| Crystal | Functional | Interfacial energy σ [J/m^2] |
|---|---|---|
| ZrN on Cd2SeTe(001) | r2SCAN | 0.63 |
| Sm/AlGaN$_2$(000-1) Schottky contact | r2SCAN | -1.76 |
| NbS/Si(110) Schottky contact | r2SCAN | 0.83 |
| TiCu$_2$Al/Si(111) Schottky contact | r2SCAN | 0.72 |
| In/ZnSe(001) Schottky contact | r2SCAN | -0.07 |
| Ca/AlGaSb$_2$(001) Schottky contact | r2SCAN | -2.60 |
| YSi on Si(001), with segregated Se | r2SCAN | 0.53 |
| YAu/β-Ga$_2$O$_3$(001) Schottky contact | r2SCAN | -4.44 |